compound & space group & system & functional & remark & result \\
\hline
hexagonal germanium oxide & - & substitutional F on the O site complexed with substitutional F on the O site, charge 0 & r²SCAN & - & Bader partial charge q on one oxygen atom lying 3.7 Å from the defect center -1.24 e; Bader partial charge q on one germanium atom lying 3.8 Å from the defect center 2.55 e; average Bader charge of 2 O atoms 3.9 Å from the defect center -1.25 e; Bader partial charge q on one germanium atom lying 4.0 Å from the defect center 2.52 e; Bader partial charge q on one oxygen atom lying 4.0 Å from the defect center -1.26 e; Bader partial charge q on one oxygen atom lying 4.3 Å from the defect center -1.24 e \\
hydroxylated α-cristobalite SiO2(101) surface with a single-silanol density of 4.9 OH/nm² & - & etch step (*O)3Si(OH) + HF(g) + H2O(g) → (*O)3SiF + H2O(g) + H2O(g) (HF replacing OH, with H2O as the proton's relay), 1.63 nm² cell & transition-state theory on rev-vdW-DF2//r2SCAN+rVV10 & r2SCAN+rVV10 missed its lab check on barriers; a lower path may exist & log10 of the kinetic constant in s⁻¹ for the adsorbed molecule passing over the barrier at 25 °C -7.6; log10 of the kinetic constant in s⁻¹ for the adsorbed molecule passing over the barrier at 250 °C 1.8; log10 of the kinetic constant in s⁻¹ for the adsorbed molecule passing over the barrier at 600 °C 6.9 \\
ordered Hf0.5Zr0.5O2 & #7 & substitutional Au on the Hf site, net spin 0 μB at charge -1 and 1 μB at charge -2 & DD-r2SCAN & such barriers missed their lab check, and real ones can be far lower & Eb,n (classical, CC diagram, q = -1 before capture) 0.58 eV; Eb (Marcus), electron capture, q = -1 0.58 eV \\
gas-phase conversion of Nb(CH3O)5 to Nb(NH2NH)(CH3O)4 via protonolysis by N2H4 with release of CH3OH & - & - & ωB97X-D3(BJ) & - & Nb-N bond length in the first product (bond formed by the reaction) 2.00 angstrom; Mayer bond order of the new Nb-N bond in the first product 1.21; q_Hirshfeld(Nb) in product 1 0.93 e; length of the newly formed H–O bond in the second product 0.96 angstrom; H–O Mayer bond order in the second product (new bond) 0.98 \\
a-Ga-Zn-O (cation ratio Ga:Zn = 1:1) & - & Ga atom (bonded to 4 O at 1.82 to 1.87 Å), defect-free, quenched sample 4 & LAK on r2SCAN geometries & such values missed their lab check; a learned potential made the glass & NQCC C_Q for Ga-71 -13.4 MHz \\
a-In-Zn-O (cation ratio In:Zn = 5:1) & - & In atom (bonded to 5 O; 2.85 Å from the defect) at an O vacancy holding one H (charge -1; as H on metal; the missing O was bonded to 3 In; nearest metals In at 1.7 Å, In at 2.0 Å, In at 2.3 Å, In at 2.9 Å and Zn at 3.4 Å) & r²SCAN & such values missed their lab check, which had only other elements; a learned potential made the glass; the structure isn't a minimum in HSE06; it may ionize in a larger cell; metals trap two of the electrons, and in HSE06 such forms are almost never as stable as charge +1 & C_Q(¹¹⁵In) -167 MHz; EFG asymmetry parameter η 0.34 \\
4H-carborundum & - & substitutional P on the C site complexed with substitutional P on the Si site, 4H polytype, charge +1, spin 1/2, on the hexagonal site of C and the quasi-cubic site of Si, about Cs symmetry, nucleus: P with 3 Si at 2.15 to 2.17 Å and 1 P at 2.20 Å, part of the defect, 2.2 Å from the atom with the most spin & HSE & this charge is never the stable one & ∫(ρ↑ − ρ↓) dV over the atom's Voronoi cell 0.085 electrons; s contribution to the site's PAW-sphere spin magnetisation 0.017 electrons; site-projected net spin of p character (PAW sphere) 0.035 electrons; d contribution to the site's PAW-sphere spin magnetisation 0.004 electrons \\
Si(100)-(2×1) surface with one NH2 and one H per dimer (all NH2 on the same side of the dimer row) & - & etch step (*Si)2(*SiH)Si(NH2) + HBr(g) → (*Si)2(*SiH)SiBr + NH3(g) (HBr replacing NH2), 1.18 nm² cell & transition-state theory on r2SCAN+rVV10 & this method missed its lab check on barriers; a higher saddle may lie on the way; a lower path may exist; the saddle covers only a later part of the step & log base 10 of the per-second reaction rate constant of the adsorbed species at 25 °C 4.5; log base 10 of the per-second reaction rate constant of the adsorbed species at 250 °C 8.4; log base 10 of the per-second reaction rate constant of the adsorbed species at 600 °C 10.6 \\
S diffusion along the Σ5 (310)[001] symmetric tilt grain boundary in bcc Mo & - & - & GGA-PBEsol & the same calculation in r2SCAN missed its lab check & E(substitutional S) − E(most stable S state there) 0.58 eV; interstitial or interstitialcy S defect energy, with the most stable S state there as zero 0.00 eV \\
reaction step Ta(CH3O)5(NH2)(ad) → Ta(CH3OH)(CH3O)4(NH)(ad) over ε-TaN(10-11) with nitrogen termination & - & - & rev-vdW-DF2 & this method missed its lab check; the barrier may be far too high, as the path may not begin at the reactant's lowest pose; only an estimate, as no saddle converged & activation barrier relative to the adsorbed reactant 0.83 eV \\
short-circuited TiN(111)/Hf0.5Zr0.5O2(001)/TiN(111) capacitor with a polar Pca2_1 film and Ti-terminated electrodes & - & 8 cation planes thick, ordered alloy, rock-salt TiN strained to fit the film, abrupt single-domain model, polarization counted from cubic fluorite, with W in place of all the outermost cations and 1 O added for each outermost cation at its top interface & TASK on r2SCAN+rVV10 geometries & not checked against measurements; sensitive to spin & ΔΦBn (mean of top and bottom interfaces, up minus down polarization) 0.40 eV \\
Ni on the Ti site at the (131) twin boundary in C54 TiSi2 & - & one solute atom per 0.73 nm², with a the shortest axis and c the longest & r²SCAN & not checked against measurements & change in ideal work of separation per segregant atom, Rice-Wang thermodynamic model, segregant remaining at its as-fractured site (negative if embrittling) -0.43 eV; ΔW_sep (solute at its as-cleaved surface site) -0.09 J m⁻²; surface segregation energy from a substitutional site in bulk TiSi2, solute left at its as-cleaved site (negative if bound) -1.21 eV \\